First-principles data

Calculations on InCuTe₂ (P3m1, trigonal) with DFT-PBE (remark: doubtful) yield a modulus of rigidity (Hill average) of 17.14 GPa, a Hill Young's modulus E_H of 45.11 GPa, an elastic modulus C11 of 67.36 GPa, an elastic modulus C12 of 32.00 GPa, an elastic modulus C13 of 21.52 GPa and an elastic modulus C33 of 83.15 GPa. Measurements on InCuTe2 (chalcopyrite, I-42d) find a Young's modulus of 64 GPa (ultrasound).